First-principles data

formula; symmetry; functional; result
Cs₈SnSb₄; Fd3̄m; r2SCAN; "mass density 4.01 g/cm3; energy above the convex hull of competing phases -12 meV/atom; atomization energy per atom 2.04 eV per atom"
Al₁₀As₄S₉; P6₃; r2SCAN+rVV10; "mass density 2.76 g/cm3; energy above the convex hull of competing phases 39 meV/atom; atomization energy per atom 4.36 eV per atom"
Mg₇ZnO₈; P4/mmm; r2SCAN; "mass density 4.03 g/cm3; atomization energy per atom 5.05 eV per atom"
V2Be3Si; R-3m; r2SCAN; "mass density 4.28 g/cm3; energy above the convex hull of competing phases 6 meV/atom; atomization energy per atom 4.69 eV per atom; D(EF) 0.10 per eV per atom"